{"compound": "MoI₄ on Si-precovered Mo(110) (10.7 Si/nm²)", "system": "supercell area of 1.12 nm²", "method": "rev-vdW-DF2", "remark": "this method missed its lab check on clean surfaces; an adsorbed state may be short-lived", "surface binding energy of the adsorbate, E_b (negative if bound) [eV]": -3.12}
{"compound": "diamond-cubic Ge", "space_group": "Fd-3m", "system": "N on Ge's site next to a vacancy of Ge, at the measured lattice, charge 0, spin 1/2, about Cs symmetry", "method": "PBEsol on HSE06 geometries", "remark": "probably depends on the cell's size; sensitive to the k-mesh", "total spin-up minus spin-down population of the Ge atoms [electrons]": 1.00, "total spin-up minus spin-down population of the N atoms [electrons]": 0.00}
{"compound": "CaO in the rock-salt structure with Zn occupying 2 of the 16 Ca sites in the cell", "system": "one quasi-random cell, stress-free, space group Fmmm, pseudocubic axes a ≤ b ≤ c", "method": "DFT (LDA)", "remark": "not checked against measurements", "length of lattice vector a [Å]": 4.648, "cell parameter along the b axis [Å]": 4.648, "lattice parameter c [Å]": 4.649, "unit-cell volume per formula unit (V/Z) [Å3]": 25.10, "max(abs(α − 90°), abs(β − 90°), abs(γ − 90°)) [°]": 0.1}
{"compound": "CHCHCHC(ads) → CCHCHC(ads) + H(ads) on the Rh(100) surface", "method": "rev-vdW-DF2", "remark": "this method missed its lab check", "reaction barrier measured from the adsorbed reactant [eV]": 0.32}